First-principles data

| Formula | Space group | System | Theory | Remark | Result |
|---|---|---|---|---|---|
| amorphous phase of In-Ga-Zn-O with 4:1:1 cation stoichiometry | - | O atom (bonded to 2 In and 1 Ga; to 3 In and 1 Ga without the defect; 3.48 Å from the defect) at an O vacancy (charge 0; the missing O was bonded to 4 In; nearest metals In at 2.0 Å, In at 2.1 Å, In at 2.5 Å, In at 2.7 Å and Ga at 3.4 Å) | HSE06 on r2SCAN geometries | such values missed their lab check; a learned potential made the glass; the sign means little, as η is near 1 | C_Q (e²qQ/h) of ¹⁷O 3.69 MHz |
| monoclinic HfO2 | P21/c | Cu_{i}–In_{Hf} complex, charge +1, spin 1/2, about C1 symmetry, nucleus: Cu with 4 O at 1.90 to 1.93 Å, 1 In at 2.51 Å and 1 Hf at 2.58 Å, part of the defect and with the most spin | DD-PBE0 on HSE06 geometries | - | local spin population from Voronoi analysis 0.635 electrons |